Formula & Space group & Method & Remark & net magnetic moment μ [μB per atom] \\
\hline
Sc2WO6 & P4_2/mnm & r2SCAN & - & 0.00 \\
TlBa6Ag3Te14 & P6_3/mcm & r²SCAN+rVV10 & - & 0.00 \\
CaLa4Ti4O15 & P-3c1 & PBEsol & - & 0.00 \\
Mg9HfV3O14 & Pm & r²SCAN+U & - & 0.00 \\
CaHf3S6 & C2/m & PBEsol & - & 0.00 \\
Ba4SrTiNb2O12 & R-3m & r2SCAN & - & 0.00 \\
Ca6CSb2O & Fm-3m & r2SCAN & - & 0.00 \\
zircon-type ScAsO4 & - & r2SCAN & - & 0.00 \\
LaPr4Ga & P-3m1 & PBEsol & 4f moments left out & 0.00 \\
WNiB2 & Pmma & r2SCAN & - & 0.00 \\
TiW18O38 & C2/m & r2SCAN & - & 0.00 \\
Ba3Sn2S3 & I4/mmm & r²SCAN+rVV10 & - & 0.00 \\